DFT results

Formula; Case; Theory; Remark; Average bond length for the stretching mode [Å]
HfO₂ (amorphous, surface OH: 6.7 nm⁻²); "band of the O-H stretch of OH bonded to two Hf (the lower in wavenumber of 2 such; one mode per cell) at the reacting site after the step O-HfCl3* + H2O → O-HfCl2(OH)* + HCl (earlier: HfCl4 binds at O-H and loses Cl as HCl), 1.2 nm² cell"; PBEsol; "one small patch, and a learned potential made the glass; the product may have lower forms"; 0.979